When a free-standing (-111) film of 6 cation layers cut from monoclinic (P21/c) Hf0.5Zr0.5O2 (Hf and Zr in alternate planes, bare, doped with 2 In for Hf and 1 O vacancy per 44 Å² cell, dopants in the middle layers) is calculated with r²SCAN on r²SCAN+rVV10 geometries (remark: not checked against measurements), the solution energy per indium atom from bixbyite In₂O₃, releasing monoclinic HfO₂ is 1.004 eV per In and the magnitude of the doping-induced change in the vacuum-level step is 0.13 eV.
We ran PBEsol on r²SCAN+rVV10 geometries on a free-standing ZrO₂ slab (parent phase: tetragonal P42/nmc, orientation: (101), cation layers: 6) (indexed on a 3.6 × 3.6 × 5.2 Å cell, bare, doped with 2 In for Zr and 1 O vacancy per 45 Å² cell, dopants in the second cation layer) (remark: not checked against measurements) and found that its solution energy per indium atom from bixbyite In₂O₃, releasing monoclinic ZrO₂ is 0.275 eV per In and its change in vacuum-level offset upon doping (face nearer the dopants minus far face) is -0.83 eV.